First-principles data

Rb4KF5 [I4/m], (110) surface, 12.4 Å film by r²SCAN → electron affinity 0.33 eV
SrAlSiH [#156], (11-20) slab, 8.4 Å thick layer by r2SCAN+D3(BJ) → electron affinity 3.33 eV
NbGaF6 (niobium gallium fluoride) [#225], (001) slab, 13.4 Å thick layer by LDA → electron affinity 4.80 eV
Sr2SbSnP [#11], (010) slab, 4.4 Å thick layer by optB88-vdW → electron affinity 3.43 eV
CuBSSe [Cc], (010) surface, 7.2 Å film by HSE → electron affinity 3.60 eV
K2CdGeSe4 [#121], (001) slab, 6.8 Å thick layer by GGA-PBEsol → electron affinity 5.48 eV
MoGaO4 (molybdenum gallium oxide) [#109], (110) slab, 4.6 Å thick layer by r²SCAN → electron affinity 4.97 eV
alpha-Mg2C3, (001) slab, 5.6 Å thick layer by r²SCAN → electron affinity 2.45 eV